First-principles data

Crystal; Case; Functional; Remark; CTL (+2/0) relative to the m-ZrO2 VBM [eV]
interstitial-type O defect near the interface of a monoclinic ZrO2(001) layer on non-crystalline SiO2; 3.6 Å into the monoclinic ZrO2 from interface 1, bonded to 1 O + 3 Zr at charge +2, bonded to 3 Zr at charge -2; HISS; "one site in one model; the defect moves or rebonds away from this site; its depth differs with its charge; the same calculation in HSE06 missed its lab check"; 2.02